Simulation summary

compound & symmetry & theory & total magnetic moment per atom [Bohr magnetons per atom] \\
\hline
tetragonal calcium aluminum actinium oxide CaAlAcO$_4$ & No. 107 & r²SCAN & 0.00 \\
ordered Rb$_{0.5}$K$_{0.5}$IO$_{3}$ & R3m, no. 160 & r²SCAN & 0.00 \\